Simulation summary

| crystal | case | functional | remark | E(+/0) - E_VBM [eV] |
|---|---|---|---|---|
| AlN | Bi at the Al position | G0W0@r2SCAN + r2SCAN relaxation energies | spin-orbit coupling matters here, and is left out; the host's gap may be too narrow; not converged with the cell's size; not checked against measurements | 2.85 |